First-principles data

RPBE on r²SCAN geometries predicts that Mg impurity in TiSi2 [Fddd] (rich limits from the elemental reference phases or the onset of spontaneous vacancy formation, neglecting secondary compound phases) (remark: the same calculation in r2SCAN missed its lab check) has a Q (V_Si mechanism, equilibrium, Ti-rich, from the most stable site) of 2.17 eV and an activation energy for Si-vacancy-mediated diffusion at equilibrium under Si-rich conditions, referenced to the most stable site of 3.16 eV. RPBE on r²SCAN+rVV10 geometries gives a wurtzite Zn0.67Mg0.33O(0001) thin-film capacitor with its top and bottom Ir(111) electrodes shorted together (sharp-interface monodomain model, 8 cation planes, ordered supercell with zigzag minority-cation chains, Ir (fcc, Fm-3m) strained to the film's in-plane cell) (remark: the same calculation in r2SCAN+rVV10 missed its lab check; a band edge is near the Fermi level in r2SCAN+rVV10, so carriers may spill into the film; includes any change in the interface's bonding) an n-type SBH difference between polarization states (away from minus toward the electrode) of -0.89 eV. HSE06 on r²SCAN geometries gives an O atom (neighbours Ga at 1.82 Å (which has 3 O), Ga at 2.01 Å (5 O), In at 2.28 Å (6 O), Zn at 2.28 Å (4 O); 5.49 Å from the defect) at an O vacancy (charge +1; the missing O was bonded to 1 Ga and 3 Zn; nearest metals Zn at 2.1 Å, Zn at 2.2 Å, Zn at 2.5 Å, Ga at 2.5 Å and Ga at 3.1 Å) in amorphous mixed oxide of indium, gallium and zinc in the atomic proportions 1:3:6 (remark: not checked against measurements; a learned potential made the glass; this form is never the stable one in HSE06) a Fermi contact coupling A_iso of ¹⁷O of -19.8 MHz, an oxygen-17 principal hyperfine parameter A of smallest magnitude of -7.6 MHz, a principal ¹⁷O hyperfine coupling constant of intermediate magnitude of -7.7 MHz and a ¹⁷O HFC tensor principal value of greatest magnitude of -44.1 MHz. optB88-vdW//rev-vdW-DF2 gives the decomposition of surface-bound RuCl2(CO)3 to surface-bound RuCl(CO)3 and chlorine adatom on Ru(0001) (remark: this method puts whole depositions too far uphill) a surface reaction energy ΔE, each adsorbate in its own cell of -0.80 eV. r²SCAN-D4//ωB97X-D3(BJ) gives the gas-phase dissociative ionization e⁻ + MoCl4(NCMe) → MoCl3(NCMe) + Cl⁺ + 2 e⁻ (NCMe: acetonitrile) (remark: not checked against measurements) a thermochemical reaction threshold ΔE(0 K) of 16.63 eV. HSE06 gives F on O's site in amorphous Ga-Zn oxide (Ga:Zn = 1:2) (at an O site originally bonded to Zn at 1.96 Å, Zn at 1.97 Å, Zn at 1.99 Å, Zn at 2.00 Å, Fermi level at the conduction band minimum, against ½F2 and ½O2) (remark: a learned potential made the glass; not checked against measurements; one site in one model) a defect formation energy E^f[X^q] for q = +1 of -0.40 eV and a defect formation energy E^f[X^q] for q = -1 of 0.37 eV. PBEsol on HSE06 geometries predicts that As substituting for Hf in baddeleyite-type HfO2 (charge 0, spin 1/2, about C1 symmetry, nucleus: O with 3 Hf at 2.13 to 2.23 Å and 1 As at 2.28 Å, 2.28 Å from the atom with the most spin) (remark: this charge is never the stable one) has an a_iso(¹⁷O) of -29.4 MHz, an anisotropic part b of the ¹⁷O hyperfine interaction (A∥ = a_iso + 2b) of -18.2 MHz, a ¹⁷O quadrupole coupling constant of -2.27 MHz and a net unpaired spin inside the atomic Voronoi polyhedron of 0.122 electrons. a collision-limit estimate on ωB97M-V//PBE0-D3(BJ) gives the gas-phase reaction MnCp(CO)2(NCMe) → MnCp(CO)(NCMe) + CO (NCMe: acetonitrile) (remark: not checked against measurements; unsure, as CCSD(T) disagrees) a common logarithm of an upper bound on the high-pressure-limit rate constant in s⁻¹ at 200 °C of 4.1, a common logarithm of an upper bound on the high-pressure-limit rate constant in s⁻¹ at 300 °C of 6.8 and a common logarithm of an upper bound on the high-pressure-limit rate constant in s⁻¹ at 400 °C of 8.7. r²SCAN gives layered hexagonal (held flat) GaN with Sc on 25% of the cation sites (clamped to the wurtzite phase's (0001) plane at +2% biaxial strain, one quasi-random Ga36Sc12N48 cell) (remark: not checked against measurements) a total energy difference with respect to the wurtzite-phase film of 288.4 meV per formula unit. HSE06-D3(BJ)//r²SCAN+rVV10 gives the reaction Ru(CO)3(dmbd·H)* + H2 → RuH(CO)3(dmbd·H)* + H* (with that H on an atom that held the fragment) on methylated amorphous SiO2 (a model of SiOCH), with 2.8 Si-CH3 and 1.4 OH per nm², carrying the product of O-H* + Ru(dmbd)(CO)3 → O-Ru(CO)3(dmbd·H)* (slab cell with a surface area of 1.45 nm²) (remark: not checked against measurements; one patch of a glass that a learned potential made; the slab may have a lower form) an activation energy from the adsorbed state of 1.11 eV, a saddle-point energy relative to the isolated reactants of 1.03 eV and an energy of the adsorbed products relative to the separated reactants of 0.23 eV. PBEsol ΔSCF on r²SCAN+rVV10 geometries predicts that a surface Ga atom (bonded to 3 N, and to Cl of the adsorbate; level with the adsorbate-free surface's top heavy atom) beside reacted MoO2Cl2 (split into ClMoO2 (on Ga and N) and Cl (on Ga)) on bare GaN(10-10) (coverage 1.01 per nm²) (remark: its lab check passed, but had no case like this; its calibration, in a metal, may not carry over; other products may be lower) has a Ga 2p3/2 binding energy (referenced to the vacuum level of the adsorbate-free surface, calibrated to one measured line) of 1122.35 eV. r²SCAN predicts that a Si dangling bond (backed by three Si, a centre of the Pb family) near the interface of SiO2/Si(001) (model 3) (0.9 Å into the Si from interface 1, total charge 0, reaction: Si• + H2 → Si-H + H) (remark: one path at one site in one model; the released atom ends up bonded, not free; only H's modes are counted; the same calculation in HSE06 missed its lab check) has a ZPE correction to Ea,fwd with ordinary hydrogen (protium) of -0.143 eV, a ZPE(TS) − ZPE(initial state), D isotope of -0.101 eV, a zero-point correction to the reverse barrier with hydrogen of -0.164 eV, a zero-point vibrational energy correction to the reverse activation barrier, deuterium isotope of -0.116 eV, a zero-point energy correction to the reaction energy, with hydrogen of 0.020 eV and a ZPE correction to the reaction energy (D) of 0.014 eV. LC-ωPBE-D3(BJ)/SMD//B3LYP-D4 with no outer waters and a literature proton hydration energy gives the aqueous equilibrium [Ni(C6H6O7)(H2O)3] ⇌ [Ni(C6H5O7)(H2O)3]⁻ + H⁺ (ligand, in any protonation state: citrate) (remark: the same calculation in ωB97M-V/SMD missed its lab check; the method's mean absolute error on like measurements is 4.1 log units) a −log Ka at 25 °C of 4.5. PBEsol on rescaled r²SCAN geometries gives an additional B atom in a-Ta2N (ensemble average over cells, no zero-point contribution) (remark: not checked against measurements; a learned potential made the glass) a solution energy at the most stable site (per atom, from α-rhombohedral B) of -1.48 eV. r²SCAN+rVV10 gives the reaction In* + 3 F* + 3 Al(CH3)3(g) → In vacancy + In(CH3)3(g) + 3 AlF(CH3)2(g) at a top In atom (originally bonded to 3 O and 3 F) on fluorinated bixbyite In2O3(111), with 3.4 F per nm² (1.78 nm² cell) (remark: this method missed its lab check on which materials etch) an overall energy of reaction per atom etched of 2.88 eV. RPBE//rev-vdW-DF2 predicts that loss of one N atom from adsorbed CH3N to the surface, forming CH3* and N*, on Al-terminated Al3Ta(110) (remark: not checked against measurements) has a surface reaction energy ΔE, each adsorbate in its own cell of 0.20 eV. PW6B95-D3(BJ)//ωB97X-D3(BJ) predicts that the gas-phase protolysis Ru(EtCp)(dmpd) + HCl → Ru(dmpd)Cl + EtCpH (EtCpH: 1-ethylcyclopentadiene, dmpd: 2,4-dimethylpentadienyl) (remark: the same calculation in ωB97M-V missed its lab check on transition metals' reaction enthalpies) has a reaction enthalpy ΔHr (298 K) of 147.3 kJ mol⁻¹. ωB97X-D3(BJ) gives gaseous TaMeCl2⁻ (doublet, anion of: dichloro(methyl)tantalum) (remark: a ground state's spin is unsure) a net Hirshfeld charge on the Ta atom of -0.02 e, a methyl ligand Hirshfeld charge q(Me) of -0.32 e, a lowest Hirshfeld partial charge on any Cl atom of -0.34 e, a maximum Cl partial atomic charge (Hirshfeld) of -0.32 e, a Hirshfeld spin population on the Ta atom of 0.90 and a Hirshfeld spin population on the methyl ligand of 0.04. r²SCAN predicts that an O atom (bonded to 1 Ga and 3 Zn; 2.94 Å from the defect) at interstitial H (charge +1; as a hydroxyl; nearest metals Ga at 2.3 Å, Zn at 2.6 Å, Ga at 2.7 Å, Zn at 2.9 Å and Zn at 3.1 Å) in amorphous Ga-Zn oxide (Ga:Zn = 1:5) (remark: such values missed their lab check; a learned potential made the glass) has a ¹⁷O C_Q of -3.47 MHz and a quadrupolar asymmetry of 0.21. TASK on r²SCAN+rVV10 geometries predicts that 2H-MoTe2 (P63/mmc) with Nb on 12.5% of the Mo sites (1.6×10²¹ cm⁻³) (bulk layered crystal, periodic array of neutral dopants, at the undoped r2SCAN+rVV10 lattice, no spin-orbit coupling) (remark: not checked against measurements) has a number of free holes contributed by each dopant atom of 1. r²SCAN+rVV10 predicts that a single Cu adatom on Si0.5Ge0.5(100)-(2×1), with one H on each dimer atom (before reaction with the surface) (remark: this method missed its lab check; an atom lies within the surface) has an energy released on adsorbing a free atom from vacuum (positive if exothermic) of 2.14 eV. B3LYP-D4/C-PCM with 12 explicit outer waters predicts that the [Co(H2O)6]2+ cation in aqueous media (octahedral, S = 3/2) has an average Co–OH₂ bond length of 2.141 angstrom, a mean number of hydrogen bonds accepted from the solute by outer-shell water molecules of 12 and an average number of H-bonds accepted from outer-shell waters of 4.3. PBE0-D3(BJ)//ωB97X-D3(BJ) predicts that the reaction CF3OCH3(g) → CF3(g) + OCH3(g) (parent molecule: methyl trifluoromethyl ether) (remark: not checked against measurements) has a bond cleavage energy at 0 K of 4.21 eV. r²SCAN predicts that a substrate-free layer, 0.43 nm thick, parallel to the (100) plane of Mo3Si [Pm-3n] (3 atomic planes, Mo/Si termination top and bottom) (remark: this method missed its lab check on elements' work functions; magnetic here, unlike the bulk, perhaps spuriously) has a workfunction ϕ of 4.64 eV.